DFT results

When Fe2CoCu (P2/m) (+1.2% biaxial strain in the (001) plane) is calculated with PBE, the mean density of states in a window of roughly ±0.2 eV centred on EF is 0.885 states/eV per atom, the mean Fermi speed is 2.947 10⁵ m/s, the spin polarization near the Fermi level is -58.40 %, the maximum local spin moment is 2.577 μ_B, the E_strained − E_unstrained is 3.319 meV/atom and the direction-averaged in-plane stress σip (positive for tension) is 3.765 GPa.
We ran MACE-MPA-0 (machine-learned potential) on Hf2ZrNbO8 (R3m, rhombohedral) and found that its formation energy from the elements is -3.31 eV per atom.
We ran r2SCAN+D3(BJ) on In2AlSb3 (P3m1, trigonal) and found that its calculated VBM–CBM gap is 0.71 eV.
When W3MoS6Se2 (Imm2) is calculated with PET-MAD-S 1.6+D3(BJ) (machine-learned potential), the compression modulus is 53 GPa.
We ran PBE on Hf3SnO8 (Pmm2, orthorhombic) (-2% uniaxial strain along [100]) and found that its E_strained − E_unstrained is 2.800 meV/atom and its longitudinal stress in uniaxial tension (+) or compression (−) is -3.813 GPa.
When zinc-blende cuprous chloride is calculated with PBE, the ν (Hill average) is 0.402, the isotropic aggregate VP is 3.927 km s⁻¹, the isotropic aggregate VS is 1.593 km s⁻¹ and the Debye temperature from elastic wave velocities is 197.4 K. In experiments on it, the Poisson's ratio is 0.396 (zincblende, Hill average from single-crystal stiffnesses, ultrasonic pulse), the longitudinal speed of sound is 3.512 km/s (zincblende, Hill average from single-crystal stiffnesses, ultrasonic pulse), the transverse speed of sound is 1.456 km/s (zincblende, Hill average from single-crystal stiffnesses, ultrasonic pulse) and the Debye temperature is 240 K (sphalerite, 300 K).
When Co6Pd (C2/m) (-2% biaxial strain in the (100) plane) is calculated with PET-OMat-S (machine-learned potential), the E_strained − E_unstrained is 7.335 meV/atom and the direction-averaged in-plane stress σip (positive for tension) is -5.332 GPa.
When LiZnPO4 (I-4) (+2% uniaxial strain along [001]) is calculated with PBE, the electron effective mass m* is 0.53 mₑ.